Simulation summary

- beta-trisilicon tetranitride, platinum at an interstitial site (Pt_i), charge 0, atom: N with 3 Si at 1.76 to 1.77 Å and 1 Pt at 2.37 Å, 2.4 Å from the defect: PBEsol ΔSCF on r²SCAN geometries (remark: such values missed their lab check) N 1s BE shift referenced to the same crystallographic site in the pristine host 0.37 eV, N 1s core-level binding energy shift relative to the average over N sites in the perfect crystal 0.46 eV
- bare monoclinic-phase HfO2 (-111) substrate, N atom (bonded to 2 C and Hf, and to Hf of the surface; N-C 1.47 Å, N-Hf 2.28 Å, N-surface Hf 2.29 Å) of intact adsorbed HfCp(NMe2)3, adsorbate coverage of 0.76 per nm²: r²SCAN ΔSCF on r²SCAN+rVV10 geometries (remark: not checked against measurements) N 1s core-level shift relative to N bonded to 2 C and one Hf in gas-phase CpHf(NMe2)3 -0.01 eV, N 1s core-level shift in the initial-state approximation, referenced to N bonded to 2 C and Hf in gaseous tris(dimethylamido)cyclopentadienylhafnium 1.02 eV, N 1s final-state shift with respect to N bonded to 2 C and Hf in the free HfCp(NMe2)3 molecule -1.03 eV
- w-aluminium nitride, silicon-for-aluminum substitution next to a vacant aluminum site (SiAl–VAl), charge -2, atom: N with 1 Si at 1.68 Å and 2 Al at 1.83 to 1.84 Å, 1.7 Å from the defect: PBEsol ΔSCF on r²SCAN geometries (remark: such values missed their lab check) N 1s core-level shift (CLS) referenced to the ideal bulk crystal -1.54 eV
- SiO2/Si3N4 (model 2), N atom (bonded to 1 H at 1.01 Å and 2 Si at 1.69 to 1.71 Å; 1.0 Å into the amorphous Si3N4 from the interface) in a stack: PBEsol ΔSCF on HSE06 geometries (remark: atoms' shifts narrowly missed their lab check; one small model of the interface) N 1s core-level shift with respect to the mean binding energy in the a-Si3N4 interior 0.57 eV, N 1s binding-energy shift in the initial-state approximation, referenced to the mean line inside the amorphous Si3N4 layer -0.02 eV, final-state contribution to the N 1s core-level shift relative to the mean line inside the amorphous Si3N4 0.59 eV
- a-SiO2 with CH3 bonded to surface Si at 4.1 groups/nm², N atom (in a molecule with no bond to the surface; bonded to 2 C and Hf; one of 4 alike) of intact adsorbed Hf(NEtMe)4, adsorbate coverage of 0.69 per nm²: HSE06 ΔSCF on r²SCAN+rVV10 geometries (remark: not checked against measurements; one small patch, and a learned potential made the glass) N 1s binding energy shift vs. N bound to 2 C and Hf in gaseous TEMAH -0.64 eV
- bare TiN(100), N atom (in N2; bonded to N) of reacted N2O (split into N2 (on Ti) and O (on Ti)), coverage 0.86 per nm²: PBEsol ΔSCF on r²SCAN+rVV10 geometries (remark: not checked against measurements; other products may be lower) ΔE_B(N 1s) vs. N bonded to N in N2O(g), Φ of the adsorbate-free surface added -5.84 eV
- a-Al2O3 functionalized with OH at 7.2 groups/nm², N atom (in C10H31N5Ta; bonded to H, 2 C and Ta; donating an H bond to O) of reacted Ta(NMe2)5 (turned into C10H31N5Ta (with H from the slab, on O)), adsorbate coverage of 0.45 per nm²: HSE06 ΔSCF on r²SCAN+rVV10 geometries (remark: not checked against measurements; one small patch, and a learned potential made the glass; the surface is metastable, as it has a lower form; other products may be lower) core-level N 1s binding-energy shift (relative to N bonded to 2 C and Ta in gaseous Ta(NMe2)5, the mean over its unlike such atoms) 1.70 eV
- wurtzite GaN [P63mc], F on N's site next to Ge on Ga's site, charge +1, atom: N with 3 Ga at 1.94 to 1.97 Å and 1 Ge at 1.98 Å, 2.0 Å from the defect: r²SCAN ΔSCF (remark: such values missed their lab check) N 1s core-level shift (CLS) referenced to the ideal bulk crystal 0.35 eV, N 1s initial-state CLS vs. defect-free bulk 0.50 eV, core-hole screening component of the nitrogen 1s XPS chemical shift vs. the defect-free crystal -0.15 eV
- bare Mo(110), N atom (bonded to 2 C and Ta, and to Mo of the surface; one of 3 alike) of intact adsorbed Ta(NMe2)5, coverage 0.89 per nm²: RPBE ΔSCF on r²SCAN+rVV10 geometries (remark: not checked against measurements; partly dissociated, with a bond stretched by over 18%; at best metastable, as a reacted form is lower) core-level N 1s binding-energy shift (relative to N bonded to 2 C and Ta in gaseous Ta(NMe2)5, 1.45, 1.45 and 2.04 Å from its heavy neighbours, after adding the adsorbate-free surface's work function) 0.24 eV
- polar-oriented Al0.25Ga0.75N with Si3N4 overlayers, N atom (bonded to 3 Ga at 1.86 to 1.88 Å; 4.0 Å from the defect's centre; 0.8 Å into the Al0.25Ga0.75N from the interface at the N face (000-1) of Al0.25Ga0.75N) at a Si dangling bond (backed by three N) (charge -1; 1.0 Å into the amorphous Si3N4 from the interface at the N face (000-1) of Al0.25Ga0.75N) in a stack: PBEsol ΔSCF on HSE06 geometries (remark: atoms' shifts narrowly missed their lab check; one small model of the interface) N 1s binding energy shift referenced to the average in the interior of defect-free Al0.25Ga0.75N -1.04 eV, ΔE_init(N 1s) relative to the mean binding energy inside defect-free Al0.25Ga0.75N -0.89 eV, N 1s core-level shift due to final-state screening, measured from the interior average of the Al0.25Ga0.75N with the defect absent -0.15 eV
- silicon (100) surface (2×1) whose dimers each carry one hydrogen atom and one OH group, with all the groups on the same side of the row, N atom (bonded to 2 C and Zr; accepting an H bond from O; one of 4 alike) of intact adsorbed Zr(NMe2)4, adsorbate coverage of 0.85 per nm²: HSE06 ΔSCF on r²SCAN+rVV10 geometries (remark: not checked against measurements; at best metastable, as a reacted form is lower) core-level shift (CLS) of N 1s relative to N with 2 C and one Zr as bonded neighbours in the isolated Zr(NMe2)4 molecule -0.83 eV
- bare (001) surface of C54-TiSi2, N atom (in N2; bonded to N, and to Ti of the surface) of reacted N2O (split into N2 (on Ti) and O (on Si and Ti)), adsorbate coverage of 0.64 per nm²: r²SCAN ΔSCF on r²SCAN+rVV10 geometries (remark: not checked against measurements; the thin slab distorts; the surface is metastable, as it has a lower form; other products may be lower) core-level N 1s binding-energy shift (relative to N bonded to N and O in gaseous N2O, after adding the adsorbate-free surface's work function) -8.82 eV, initial-state part of the N 1s shift (relative to N bonded to N and O in gaseous N2O, after adding the adsorbate-free surface's work function) -3.43 eV, final-state (screening) part of the N 1s shift (relative to N bonded to N and O in gaseous N2O, after adding the adsorbate-free surface's work function) -5.39 eV
- monoclinic ZrO2(-111) hydroxylated to 4.5 bridged OH groups/nm², N atom (in C7H11HfN; bonded to 2 C and Hf, and to Zr of the surface) of the adsorbed product of the step O-H* + O-Hf(C5H5)(NMe2)2* → (O)2Hf(C5H5)(NMe2)* + HNMe2 (earlier: HfCp(NMe2)3 binds at O-H and loses NMe2 as HNMe2), adsorbate coverage of 0.75 per nm²: PBEsol ΔSCF on r²SCAN+rVV10 geometries (remark: not checked against measurements; the product may have lower forms) N 1s core-level shift relative to N bonded to 2 C and one Hf in gas-phase CpHf(NMe2)3 -0.15 eV
- clean (0001) surface of ruthenium, N atom (bonded to N, and to 3 Ru of the surface) of intact adsorbed N2O, adsorbate coverage of 0.99 per nm²: PBEsol ΔSCF on r²SCAN+rVV10 geometries (remark: not checked against measurements; at best metastable, as a reacted form is lower) ΔE_B(N 1s) vs. N bonded to N in N2O(g), Φ of the adsorbate-free surface added -4.87 eV